Calculated properties

crystal & symmetry & theory & remark & mixing energy relative to IrPt2NiAl4 and IrAg2NiAl4 in the I4mm structure [meV atom⁻¹] \\
\hline
Ir2AgPt3Ni2Al8 & #38 & SCAN+rVV10 & doubtful: it includes the strain energy of another functional's geometry & 20.43 \\